{"compound": "gaseous Si(NH2)(OMe)2", "system": "name: amidodimethoxosilicon", "method": "ωB97X-D3(BJ)", "distance between the silicon and nitrogen atoms [angstrom]": 1.721, "silicon–oxygen distance (centre to ligand) [angstrom]": 1.651, "minimum N-Si-O angle [deg]": 103, "∠(N–Si–O)_max [deg]": 110, "O–Si–O valence angle [deg]": 112}
{"compound": "c-Si", "system": "substitutional Ir", "method": "r2SCAN with HSE06 band edges", "E_ZPL (hole capture, initial charge 0) [eV]": 0.63}
{"compound": "perovskite LaGaO3", "system": "stress-free, space group Pnma, pseudocubic axes a ≤ b ≤ c", "method": "LDA", "remark": "not checked against measurements", "average cation–anion–cation bond angle between linked octahedra [deg]": 158.1, "greatest deviation of any interaxial angle from 90° [deg]": 0.2}
{"compound": "WC", "space_group": "P6̄m2", "system": "freestanding NW (wire axis ∥ [101̄0], D = 0.65 nm), 16 atoms per unit cell, composition W₈C₈", "method": "PBEsol on rescaled r2SCAN geometries", "remark": "functionals differ widely on its moments", "N(EF) (with broadening, EF within the gap) [states/(eV atom)]": 0.0097}